First-principles data

We ran ωB97M-V/SMD//B3LYP-D4 on the intermediate in the aqueous cleavage of the Si-C bond of SiF3-CH2SiH3 (a cluster model of SiC or SiCO) by HF with H3O⁺ (3 further explicit waters, etchant at 1 mol/L, its parts already together, associative path; at this point: adduct) and found that its Si–C(leaving group) Wiberg bond index is 0.79, its IAO atomic charge at the Si centre is 1.94 e and its IAO-derived partial atomic charge on the C being displaced is -1.13 e.